First-principles data

When LiBa2Cu3Sb4 (space group No. 115) is calculated with r2SCAN, the ε2^inter(0.5 eV) is 27, the ε2^inter(0.75 eV) is 17, the ε2^inter(1 eV) is 9.1, the ε2^inter(1.25 eV) is 5.3, the ε2^inter(1.5 eV) is 4.9 and the ε2^inter(2 eV) is 6.1.
When CaPtSi3 (space group I4mm) is calculated with r2SCAN, the shear modulus is 48.8 GPa, the Young's modulus is 128 GPa, the Poisson ratio (ν) is 0.31, the volumetric mass density is 6.04 g cm⁻³, the B is 111 GPa and the A^U is 0.18.
We ran r2SCAN on Cs3PaF8 (space group No. 15) and found that its mean Cs Bader volume is 36.6 Å^3, its mean Pa Bader volume is 14.3 Å^3 and its mean F Bader volume is 16.4 Å^3.
We ran r²SCAN+U+rVV10 on Cs2MnSnBr6 (space group Fm-3m) and found that its E_f is -1.5 eV per atom.
We ran r2SCAN on Sc3RuRh2 (space group P4/mmm) and found that its average Bader charge of Sc is 1.54 e, its average Bader charge of Ru is -1.58 e and its average Bader charge of Rh is -1.52 e.
When LaNi5Cu7 (space group No. 44) is calculated with r2SCAN, the average Bader charge of La is 1.52 e, the average Bader charge of Ni is -0.24 e and the average Bader charge of Cu is -0.05 e.
When C6H6CuIN2O (space group No. 14) is calculated with HSE06, the calculated Eg is 1.6 eV.
We ran r²SCAN+rVV10 on BaGa2Se4 (space group No. 66) and found that its electron effective mass for density of states calculations is 0.37 m_0, its electron effective density of states (Nc) at 300 K is 5.7e+18 cm⁻³, its energy separation between the two lowest conduction bands is 1.02 eV, its hole eff. mass is 1.0 m_0, its hole density-of-states effective mass is 2.4 m_0 and its Nv at 300 K is 9.5e+19 cm⁻³.